Computed values

[r²SCAN] alpha-Al2O3 (R-3c, no. 167), substitutional boron on the aluminum site (B_Al): net atomic charge of B from Bader analysis, defect charge state 0 = 2.43 e, net atomic charge of B from Bader analysis, defect charge state -1 = 1.68 e, net atomic charge of B from Bader analysis, defect charge state -2 = 0.89 e
[GGA-PBEsol] AuCa3 (Pnma, no. 62), geometry optimized at the r²SCAN level, axis convention c < a < b: ballistic conductance per unit area across the (111) plane = 0.311 ×10¹⁵ S/m²
[HISS] O interstitial near the amorphous Al2O3/amorphous InGaZnO4 interface, distance to interface 1 = 0.5 Å, in a-InGaZnO4, CN(O) = 1 at q = +2, CN(Ga) = 2 and CN(Zn) = 1 at q = -2 (remark: one site in one model; the same calculation in HSE06 missed its lab check): effective correlation energy U_eff at charge state +1 = 0.19 eV
[LAK on r2SCAN geometries] GaN:Si (P63mc, [Si] = 1.2×10²¹ cm⁻³, 2.78% of N sites), without spin-orbit coupling, periodic arrangement of neutral dopant atoms, undoped bulk r2SCAN cell dimensions (remark: not checked against measurements; the valence band edge is ill-defined): calculated mean energy of the second-lowest majority-spin impurity band in the gap (above the valence band edge) = 0.71 eV, calculated bottom of the second-lowest majority-spin impurity band in the gap (above the valence band edge) = 0.61 eV, calculated top of the second-lowest majority-spin impurity band in the gap (above the valence band edge) = 0.950 eV, filling of the second-lowest majority-spin impurity band in the gap = 100 %, share on Si of the second-lowest majority-spin impurity band in the gap = 22 %, percentage of the second-lowest-energy majority-spin dopant-induced gap band residing on atoms next to silicon = 25 %
[r2SCAN with HSE06 band edges] sinoite (N2OSi2), substitutional beryllium on the silicon site (Be_Si), using elemental reference phases for the atomic chemical potentials (remark: an unsure finite-size correction; not checked against measurements): ΔHf (EF = E_VBM + Eg/2) = 1.84 eV, stable charge state q at midgap EF = -2 e
[RPBE on rescaled r2SCAN geometries] Pt (Fm-3m, no. 225), Cl–vacancy complex, Cl adjacent to 9 Pt, relative to the vacancy-free host and Cl2 gas (remark: not checked against measurements; run without spin, though r2SCAN would give the crystal moments): solution energy E_sol excluding zero-point energy = 2.84 eV, dissolution energy with r2SCAN zero-point correction = 2.86 eV
[r²SCAN] layered hexagonal Al0.83Sc0.17N alloyed with In (12.5% of the cation sublattice), flat layers imposed, fully relaxed, single Al34Sc8In6N48 SQS (remark: not checked against measurements): energy referenced to the wurtzite polymorph = 204.3 meV per formula unit
[r2SCAN+rVV10] non-crystalline SiO2 with 4.1 surface OH per nm², reaction O-H* + O-SiH2I* → (O)2SiH2* + HI (later ligand exchange; following O-H* + SiH2I2 → O-SiH2I* + HI; the grafted Si is bonded to one O of the surface), cell cross-section 1.45 nm² parallel to the surface (remark: this method missed its lab check on barriers; one patch of a glass that a learned potential made): Ea = 0.71 eV, reverse barrier height with respect to the products in their adsorbed state = 0.80 eV
[ωB97X-D3(BJ)] gaseous SnCl2(NEtMe)⁻, singlet, anion of: dichloro(ethylmethylamido)tin: zero-point energy = 3.042 eV
[HSE] HfO2 (Pca2_1, no. 29), substitutional potassium on the hafnium site (K_Hf), using elemental reference phases for the atomic chemical potentials (remark: a hybrid suits this metal reservoir poorly; not checked against measurements): ΔHf (EF = E_VBM + Eg/2) = 8.41 eV, stable charge state q at midgap EF = -3 e, formation energy at the VBM for charge state -1 = 14.20 eV, formation energy at the VBM for charge state -3 = 17.52 eV
[RPBE//rev-vdW-DF2] carbon-depositing step CH3CC* → CH3C* + C* on the (10-11) face of ruthenium: forward activation barrier from the adsorbed reactant = 0.67 eV
[rev-vdW-DF2//r2SCAN+rVV10] bare TiN(100), reaction [C6H3N3]H* + RuO4 → [C6H3N3]ORuO2(OH)* at a full inhibitor layer of benzotriazole (bound by benzotriazole → C6H4N3* + ½ H2; 5.0 per nm²), less one molecule per cell,, 1.78 nm² cell (remark: not checked against measurements): ΔETS (vs. separated reactants) = 0.33 eV, reaction energy from the separated reactants to the adsorbed products = -1.24 eV
[r²SCAN] underdense amorphous InGaZnO4 of density 4.75 g/cm³, O atom (bonded to 2 In and 1 Ga; 3.57 Å from the defect) at interstitial H (charge -1; as H on metal; nearest metals In at 1.7 Å, Ga at 2.8 Å, Ga at 3.5 Å and Zn at 3.7 Å) (remark: not checked against measurements; a learned potential made the glass; usually not the lowest form at this charge; without the cell's charged background, about 0.2 eV higher per unit of positive charge; with the core hole its sign may differ): initial-state contribution to the O 1s binding energy shift from the average over O atoms in the defect-free film = -0.17 eV, defect-induced initial-state shift in the O 1s binding energy of the same atom = -0.26 eV
[binary-encounter-Bethe (BEB) theory on Hartree-Fock orbitals with an ωB97M-V threshold] gaseous Ru(dmae), name: (2-dimethylaminoethoxo)ruthenium (remark: not checked against measurements; Hartree-Fock's electronic state may differ from DFT's; a ground state's spin is unsure): electron-impact total ionization cross section (TICS) at 8 eV = 0.338 Å², electron-impact total ionization cross section (TICS) at 10 eV = 1.24 Å², electron-impact total ionization cross section (TICS) at 12 eV = 2.42 Å², electron-impact total ionization cross section (TICS) at 15 eV = 4.51 Å², electron-impact total ionization cross section (TICS) at 20 eV = 8.69 Å², electron-impact total ionization cross section (TICS) at 30 eV = 14.9 Å²
[r²SCAN] In-substituted wurtzite AlN (8.33% of all cation sites) with neighboring c-plane cation layers filled one by one, no applied stress or strain, Al44In4N48 cell, mono-domain (remark: not checked against measurements): elastic stiffness C11 = 381 GPa, elastic stiffness C12 = 133 GPa, elastic stiffness C13 = 105 GPa, elastic stiffness C33 = 374 GPa, elastic stiffness C44 = 112 GPa
[HSE06 at r2SCAN's lattice] diamond cubic Si (Fd-3m, no. 227), carbon-nitrogen pair (C_i–N_Si), charge -1, C1 symmetry, local vibrational mode: the highest of 5: harmonic mode frequency ω (64-site supercell, Brillouin zone sampled at one point) = 867 cm^-1
[rev-vdW-DF2] Langmuir–Hinshelwood step RhH* + H* → Rh* + H2* on the Al/Rh-terminated (110) face of RhAl (remark: this method puts whole depositions too far uphill): reaction energy relative to isolated adsorbed species, without coadsorbate interactions = 0.48 eV
[r²SCAN] amorphous In-Ga-Zn oxide (In:Ga:Zn = 1:1:2), Zn atom (bonded to 4 O; 2.65 Å from the defect) at interstitial H (charge -1; as a hydroxyl; nearest metals Zn at 2.5 Å, Zn at 2.5 Å, Zn at 2.6 Å, Ga at 2.7 Å and In at 2.8 Å) (remark: such values missed their lab check; a learned potential made the glass; metals trap two of the electrons, and in HSE06 such forms are almost never as stable as charge +1; includes a lasting rearrangement of the glass; the sign means little, as η is near 1): ⁶⁷Zn NMR quadrupolar coupling parameter C_Q = 8.3 MHz, quadrupolar asymmetry = 0.92
[r²SCAN] Cl at an interstitial site in amorphous In-Zn oxide (In:Zn = 1:1 at. ratio), three-coordinate chloride site when q = -1, r(Zn–Cl) = 2.56 Å, r(In–Cl) = 2.62 and 2.80 Å, EC − EF = 0, ½Cl2 reference state (remark: a learned potential made the glass; not checked against measurements; one site in one model; includes a lasting rearrangement of the glass): ΔEf (charge -1) = -0.40 eV
[r2SCAN+rVV10//rev-vdW-DF2] breakdown of CCCO already adsorbed on rhodium (211) into C2* and CO* (remark: not checked against measurements; the slab's lower magnetic state isn't used): reaction energy relative to isolated adsorbed species, without coadsorbate interactions = -0.89 eV
[r2SCAN+rVV10] H-adsorbed Al(111) (θ = 21.8 H/nm², initially adsorbate-free surface), simulation cell with a 0.83 nm² cross-section parallel to the surface (remark: a rebuilt layer, which a real surface needn't reach; this method missed its lab check on level shifts): WF = 4.26 eV, ΔΦ relative to the unmodified surface = 0.08 eV
[ωB97M-V//ωB97X-D3(BJ) (ωB97X-V for some structures)] exchange reaction MoF5(g) + Si2H6(g) → MoHF4(g) + SiH3SiH2F(g) (remark: not checked against measurements): ΔH‡(298 K) relative to separated reactants on the doublet surface = 40.0 kJ/mol
[B3LYP-D4/C-PCM with no outer waters] aqueous [Cu(OH)3(H2O)]⁻, square planar, doublet: smallest Cu–O bond length to a hydroxido ligand = 1.918 angstrom, maximum Cu–OH bond distance = 1.943 angstrom, Cu–OH₂ distance = 2.138 angstrom
[r2SCAN+rVV10] a free-standing (001) film of 4 cation layers cut from polar orthorhombic (Pca21) Hf0.5Zr0.5O2, polar axis c, Hf and Zr in alternate planes, in-plane lattice relaxed, with areas as cut, bare, faces named by its polarization as cut (remark: not checked against measurements; the film left that phase as it relaxed, and what it became depends on the search): cation layer 1–2 spacing (numbering from the +P face) = 2.425 angstrom, cation layer 2–3 spacing (numbering from the +P face) = 2.878 angstrom, cation layer 3–4 spacing (numbering from the +P face) = 2.425 angstrom
[ωB97M-V//ωB97X-D3(BJ)] gaseous MoCp(CO), name: carbonyl(cyclopentadienyl)molybdenum (remark: not checked against measurements; a ground state's spin is unsure): VEA = 0.51 eV, AEA = 0.77 eV, E(neutral) − E(anion) at the anion's equilibrium geometry = 1.19 eV
[B3LYP-D4/C-PCM] intermediate in the aqueous cleavage of the Sn-N bond of Sn(OH)3-NHSn(OH)3 (a cluster model of the oxidised surface of a nitride of Sn) by HCl, 3 further explicit waters, etchant at 1 mol/L, its parts already together, a path on which the metal first binds the new group; at this point: with the bond whole and a new group other than water on the metal: d(Sn–N) for the bond to the leaving group = 2.241 angstrom, new-bond length d(Sn–Cl) = 2.452 angstrom, bond angle between the newly attached and departing groups = 90 degrees
[transition-state theory on CCSD(T)//PBE0-D3(BJ)] gas-phase reaction Si(OEt)4 + NH3 → Si(NH2)(OEt)3 + EtOH (remark: not checked against measurements; the barrier from the reactants' complex may be much higher): log10 of the reaction frequency per molecule (s⁻¹) in 100 Pa of co-reactant at 200 °C = -12.0, log10 of the reaction frequency per molecule (s⁻¹) in 100 Pa of co-reactant at 300 °C = -9.5, log10 of the reaction frequency per molecule (s⁻¹) in 100 Pa of co-reactant at 400 °C = -7.7
[scalar-relativistic r2SCAN] an isolated pair of neutral Na and Cd atoms, lowest electronic state found, the interaction energy over the bare nuclei's repulsion (remark: not checked against measurements): screening function χ at an internuclear separation of 0.5 Å = 0.0680, screening function χ at an internuclear separation of 0.6 Å = 0.0463, screening function χ at an internuclear separation of 0.7 Å = 0.0326, screening function χ at an internuclear separation of 0.8 Å = 0.0236, screening function χ at an internuclear separation of 0.9 Å = 0.0174, screening function χ at an internuclear separation of 1 Å = 0.0126
[PBE0-D3(BJ)//ωB97X-D3(BJ)] electron-impact production of F⁺ from gaseous YF with neutral Y and 2 free electrons in the final state (remark: not checked against measurements; an atom's spin-orbit lowering may be too small): thermochemical onset at 0 K = 24.12 eV
[RPBE//rev-vdW-DF2] Ir(CH2CHCH2)(CH2CCH2) adsorbed on Ir(111) (remark: the same calculation in rev-vdW-DF2 missed its lab check): formation energy relative to Ir(s), CH4(g) and H2(g) = 6.95 eV
[rev-vdW-DF2] HF adsorbed on Mo(110) precovered with 10.7 O per nm², 1.12 nm² cell (remark: the layer has a lower arrangement that the search missed): nearest-neighbour F_ads–Mo_surf distance = 2.43 angstrom, d(F–H) in the adsorbate = 0.98 angstrom
[r²SCAN] wurtzite GaN with 33.3% La on the cation sublattice, (0001) film, equibiaxial strain 0%, one SQS realization (Ga32La16N48), single polarization domain (remark: not checked against measurements): elastic stiffness C11 = 176 GPa, elastic stiffness C12 = 100 GPa, elastic stiffness C13 = 99 GPa, elastic stiffness C33 = 209 GPa, elastic stiffness C44 = 36 GPa